crystal, symmetry, functional, remark, result
MgNi2F6, P-31m, r²SCAN+U+rVV10, the magnetic order is undecided, largest site-resolved magnetic moment 1.75 μB; magnetic polarization J 0.00 T; E(lowest non-FM order) − E(FM) 0.0 meV per magnetic atom
Sc2As, "P4/nmm, #129", r2SCAN, the magnetic order is undecided, largest site-resolved magnetic moment 0.27 μB; magnetic polarization J 0.06 T; magnitude of the spin polarisation of the Fermi-level density of states 13 %; E(lowest non-FM order) − E(FM) 1 meV per magnetic atom
Al19Cu6S32, "Cm, #8", r2SCAN, the magnetic order is undecided, largest site-resolved magnetic moment 0.13 μB; magnetic polarization J 0.01 T; magnitude of the spin polarisation of the Fermi-level density of states 79 %
TiNi6O8, "Cmcm, #63", HSE06, -, largest site-resolved magnetic moment 1.69 μB; magnetic polarization J 0.00 T; E(lowest non-FM order) − E(FM) -88 meV per magnetic atom